DFT results

| Compound | Symmetry | System | Functional | Rise of the phonon-limited resistivity with temperature at 300 K in r2SCAN, with any correction for spin-orbit coupling [% per K] |
|---|---|---|---|---|
| IrPt | #166 | - | Ziman's formula (on r2SCAN's electron-phonon coupling, with PBEsol's spin-orbit correction) | 0.353 |
| GaPt5Zn4 | #47 | spin-orbit: if heavy | Ziman's formula (on r2SCAN's electron-phonon coupling, with PBEsol's spin-orbit correction) | 0.346 |
| Ag2Au5Pd5 | #115 | spin-orbit: if heavy | Ziman's formula (on r2SCAN's electron-phonon coupling, with PBEsol's spin-orbit correction) | 0.350 |
| CNReZr2 | #129 | spin-orbit: if heavy | Ziman's formula (on r2SCAN's electron-phonon coupling, with PBEsol's spin-orbit correction) | 0.427 |
| As2C2Th3Y | #166 | spin-orbit: if heavy | Ziman's formula (on r2SCAN's electron-phonon coupling, with PBEsol's spin-orbit correction) | 0.392 |
| Pt4Se4Te | #164 | spin-orbit: if heavy | Ziman's formula (on r2SCAN's electron-phonon coupling, with PBEsol's spin-orbit correction) | 0.349 |
| AuPd2Y | #123 | spin-orbit: if heavy | Ziman's formula (on r2SCAN's electron-phonon coupling, with PBEsol's spin-orbit correction) | 0.349 |
| LiThRh2 | P4/mmm | spin-orbit: if heavy | Ziman's formula (on r2SCAN's electron-phonon coupling, with PBEsol's spin-orbit correction) | 0.349 |
| Mo3Re3Tc2Zr4 | #187 | spin-orbit: if heavy | Ziman's formula (on r2SCAN's electron-phonon coupling, with PBEsol's spin-orbit correction) | 0.361 |
| ReSi4Ta | #123 | spin-orbit: if heavy | Ziman's formula (on r2SCAN's electron-phonon coupling, with PBEsol's spin-orbit correction) | 0.401 |
| RbSb2Zn2 | #139 | spin-orbit: if heavy | Ziman's formula (on r2SCAN's electron-phonon coupling, with PBEsol's spin-orbit correction) | 0.341 |
| La3Sb2Te | #71 | spin-orbit: if heavy | Ziman's formula (on r2SCAN's electron-phonon coupling, with PBEsol's spin-orbit correction) | 0.349 |
| C2TiW | #194 | spin-orbit: if heavy | Ziman's formula (on r2SCAN's electron-phonon coupling, with PBEsol's spin-orbit correction) | 0.489 |
| AuLi2Sn | #216 | spin-orbit: if heavy | Ziman's formula (on r2SCAN's electron-phonon coupling, with PBEsol's spin-orbit correction) | 0.360 |
| LuNiSi3 | #65 | spin-orbit: if heavy | Ziman's formula (on r2SCAN's electron-phonon coupling, with PBEsol's spin-orbit correction) | 0.376 |
| Mo2TaV | #225 | spin-orbit: if heavy | Ziman's formula (on r2SCAN's electron-phonon coupling, with PBEsol's spin-orbit correction) | 0.379 |
| AsHfSi | #129 | spin-orbit: if heavy | Ziman's formula (on r2SCAN's electron-phonon coupling, with PBEsol's spin-orbit correction) | 0.376 |
| beta-Sn | - | - | Ziman's formula (on r2SCAN's electron-phonon coupling, with PBEsol's spin-orbit correction) | 0.342 |
| Li5Pd4Pt | #187 | spin-orbit: if heavy | Ziman's formula (on r2SCAN's electron-phonon coupling, with PBEsol's spin-orbit correction) | 0.368 |
| Br4O2Os2Tl | #65 | spin-orbit: if heavy | Ziman's formula (on r2SCAN's electron-phonon coupling, with PBEsol's spin-orbit correction) | 0.372 |
| B2Ta3W4 | #65 | spin-orbit: if heavy | Ziman's formula (on r2SCAN's electron-phonon coupling, with PBEsol's spin-orbit correction) | 0.390 |
| C3GaHfInTi4 | #160 | spin-orbit: if heavy | Ziman's formula (on r2SCAN's electron-phonon coupling, with PBEsol's spin-orbit correction) | 0.419 |
| CaIn2Te3 | #164 | spin-orbit: if heavy | Ziman's formula (on r2SCAN's electron-phonon coupling, with PBEsol's spin-orbit correction) | 0.340 |
| CuPd2Sn | #123 | spin-orbit: if heavy | Ziman's formula (on r2SCAN's electron-phonon coupling, with PBEsol's spin-orbit correction) | 0.346 |
| Pt4Se3Te | #160 | spin-orbit: if heavy | Ziman's formula (on r2SCAN's electron-phonon coupling, with PBEsol's spin-orbit correction) | 0.352 |
| Ac4Cd3In5 | #156 | spin-orbit: if heavy | Ziman's formula (on r2SCAN's electron-phonon coupling, with PBEsol's spin-orbit correction) | 0.339 |
| CNScTa | #129 | spin-orbit: if heavy | Ziman's formula (on r2SCAN's electron-phonon coupling, with PBEsol's spin-orbit correction) | 0.417 |
| CsIn2SbAs | Pmmn | spin-orbit: if heavy | Ziman's formula (on r2SCAN's electron-phonon coupling, with PBEsol's spin-orbit correction) | 0.340 |
| PtTe2 | #166 | spin-orbit: if heavy | Ziman's formula (on r2SCAN's electron-phonon coupling, with PBEsol's spin-orbit correction) | 0.350 |
| SiSnY | #63 | spin-orbit: if heavy | Ziman's formula (on r2SCAN's electron-phonon coupling, with PBEsol's spin-orbit correction) | 0.360 |
| BTa | #141 | spin-orbit: if heavy | Ziman's formula (on r2SCAN's electron-phonon coupling, with PBEsol's spin-orbit correction) | 0.456 |
| SnZr2 | #140 | spin-orbit: if heavy | Ziman's formula (on r2SCAN's electron-phonon coupling, with PBEsol's spin-orbit correction) | 0.355 |